Simulation summary

When CoTe2 (Pnnm) is measured, the formation enthalpy is -19.5 kcal/mol (measured at 603-723 K, corrected to 298 K with estimated heat capacity change, emf cell). According to SevenNet-0 (machine-learned potential), pyrite-type cobalt ditelluride has a ΔE_f of -0.21 eV per atom.

At the GGA-PBE level, hexagonal Ag2InSn [P-6m2] shows a ΔE_f of 0.06 eV per atom.

According to GGA-PBE, orthorhombic Sn4PbSi3 [Pmm2] has a ΔE_f of 0.20 eV per atom.

According to r²SCAN, RuCoIr [I4mm] (remark: doubtful: it includes the strain energy of another functional's geometry) has a ΔE_f of 0.11 eV per atom.

According to r²SCAN, tetragonal Ti2HfCN2 [I4/mmm] has a ΔE_f of -1.61 eV per atom.

According to GGA-PBE, tetragonal SrZr3O6 [P4/mmm] (remark: doubtful: it includes the strain energy of another functional's geometry) has a ΔE_f of -2.68 eV per atom.

At the RPBE level, orthorhombic Hf2ZrNbSi4 [Pmm2] (remark: doubtful: it includes the strain energy of another functional's geometry) shows a ΔE_f of -0.41 eV per atom.

According to LDA, trigonal Sn3GeS4Se4 [P-3m1] (remark: doubtful: it includes the strain energy of another functional's geometry) has a ΔE_f of -0.32 eV per atom.

According to GGA-PBE, monoclinic Sc2InN3 [C2/m] (C2/m ordered phase, 44% dissimilar pairs) has a ΔE_f of -1.14 eV per atom.

According to GGA-PBE, Co4Zr4Si7 [I4/mmm] has a ΔE_f of -0.83 eV per atom.

According to PET-OMat-S (machine-learned potential), trigonal Mn3Co6Zn2Sb [P-3m1] has a ΔE_f of -0.07 eV per atom.

According to GGA-PBEsol, monoclinic ordered Ge0.75Sn0.25 [P2/m] (remark: doubtful: it includes the strain energy of another functional's geometry) has a ΔE_f of 0.07 eV per atom.

According to LDA, LaPd5 [P6/mmm] (remark: doubtful: it includes the strain energy of another functional's geometry) has a ΔE_f of -0.52 eV per atom.

According to r²SCAN, monoclinic PbSn2 [P2] (remark: doubtful: it includes the strain energy of another functional's geometry) has a ΔE_f of 0.11 eV per atom.

According to r2SCAN+SOC, ScAlTe3 [P3m1] (remark: doubtful: it includes the strain energy of another functional's geometry) has a ΔE_f of -0.74 eV per atom.

At the GGA-PBE level, tetragonal Fe3Co2Pd [P4/mmm] shows a ΔE_f of -0.04 eV per atom.